{"formula": "intermetallic Ta4NiCo", "sg": "I422", "case": "[001] axis strained by +1.5%, remaining dimensions unchanged", "xc": "EAM (force field)", "lowest optical phonon at the zone centre (negative if imaginary) [cm⁻¹]": 69.70}
{"formula": "InGa5Te3Se3", "sg": "Cm", "case": "-1% [010] uniaxial strain", "xc": "r²SCAN+D3(BJ)", "remark": "without LO-TO splitting", "highest zone-center phonon frequency [cm⁻¹]": 294}